Task: estimate the rev-vdW-DF2 result for HfTaSeS3 in Pm.
Answer: density of electronic states g(E) within roughly 0.4 eV on either side of the Fermi level 0.371 states/eV per atom

Q: What does r2SCAN meta-GGA give for Cu4Li3 in C2/m?
A: The cell volume per atom is 12.2 Å^3/atom.

Q: What does r2SCAN meta-GGA give for Bi(Sb) (site 5 of 7) in Al3In4Sb7 in Cm (1 in 21)?
A: The lattice parameter a is 19.72 Å, the unit-cell parameter b is 4.524 Å, the unit-cell edge length c is 11.07 Å, the mean distance between the dopant and its 4 nearest neighbours is 2.868 Å and the lattice volume change on a per-atom basis is 0.396 %.

Task: estimate the DFT (PBEsol) result for a (10-10) film of Mg3Y3Ir2Au (about 13 Å thick (on the ordered crystal's own axes), with La for the outermost Y).
Answer: vacuum work function 2.52 eV